Simulation summary

r2SCAN on HSE06 geometries predicts that a N_O center in cassiterite (tin dioxide) (charge +1, spin 1, about Cs symmetry, nucleus: Sn with 5 O at 1.97 to 2.07 Å and 1 N at 2.14 Å, 2.14 Å from the atom with the most spin) (remark: this charge is never the stable one; the isotropic part lacks core polarization) has an isotropic ¹¹⁹Sn hyperfine coupling constant A_iso of 232 MHz and an A_dip(¹¹⁹Sn) (A∥ = A_iso + 2A_dip) of 4.70 MHz.